Task: estimate the WC result for SnSiS (space group #129) (at 6 GPa).
Answer: electronic density of states near the Fermi level (within about 0.2 eV) 0.226 states/eV per atom

Task: estimate the MEAM (force field) result for AlN (space group #225) (-1% uniaxial strain along [111]).
Answer: strain energy per atom 1.658 meV atom⁻¹ and σ (uniaxial, tension positive) -6.230 GPa